Calculated properties

We ran HSE06 on r2SCAN geometries on an H atom (of a hydroxyl; nearest O at 1.004 and 1.68 Å; its O has Zn at 2.01 Å (which has 4 O), Zn at 2.03 Å (4 O), In at 2.19 Å (6 O)) at interstitial H (charge +1; as a hydroxyl; nearest metals Zn at 2.4 Å, Zn at 2.4 Å, In at 2.6 Å, Zn at 2.7 Å and In at 2.9 Å) in amorphous InGaZnO4 cooled from the melt at 3 K/ps (remark: such values missed their lab check, which had only other elements; a learned potential made the glass) and found that its quadrupole coupling C_Q of ²H is 0.184 MHz and its field-gradient asymmetry η is 0.02.

When an H atom (neighbours Ga at 1.64 Å (which has 4 O), In at 2.09 Å (5 O); nearest O at 2.48 and 2.54 Å) at an O vacancy holding one H (charge -1; as H on metal; the missing O was bonded to 1 In and 2 Ga; nearest metals In at 1.5 Å, Ga at 1.7 Å, Ga at 2.7 Å, Ga at 3.5 Å and In at 3.7 Å) in amorphous In-Ga mixed oxide with a molar In-to-Ga ratio of 1:1 is calculated with LAK on r2SCAN geometries (remark: such values missed their lab check, which had only other elements; a learned potential made the glass; metals trap two of the electrons, and in HSE06 such forms are almost never as stable as charge +1), the quadrupole coupling C_Q of ²H is 0.071 MHz and the field-gradient asymmetry η is 0.17.

When an H atom (neighbours Zn at 1.66 Å (which has 4 O), In at 1.98 Å (4 O); nearest O at 2.50 and 2.61 Å) at interstitial H (charge -1; as H on metal; nearest metals Zn at 1.7 Å, In at 2.0 Å, Ga at 2.9 Å, Zn at 2.9 Å and Zn at 3.2 Å) in a-InGaZnO (In:Ga:Zn = 3:1:2) is calculated with DFT (r2SCAN) (remark: such values missed their lab check, which had only other elements; a learned potential made the glass; usually not the lowest form at this charge), the quadrupole coupling C_Q of ²H is 0.042 MHz and the field-gradient asymmetry η is 0.76.